Calculated properties

We ran PBEsol on Sc on the Pd site (ScPd) in L12 PdCu<sub>3</sub> in #221 (1 in every 8 substituted) and found that its substitution energy E<sub>sub</sub> is -0.11 eV.
We ran HSE06 on neutral B in an interstitial position (B<sub>i</sub>) in Pt1 Rh3 Te8 in #12 (36-atom supercell) and found that its DOS near E<sub>F</sub> (about ±0.4 eV) is 0.288 states/eV per atom.